First-principles data

monoclinic NaLiWF6 in C2/c | r²SCAN+U | electron DOS effective mass: 17 m_0 | 300 K effective density of conduction-band states NC: 1.7e+21 cm^-3 | energy offset of the next same-spin conduction band: 0.00 eV | E_CBM(opposite spin) − E_CBM: 1.01 eV | mh*: 20 m_0 | mh* (DOS): 11 m_0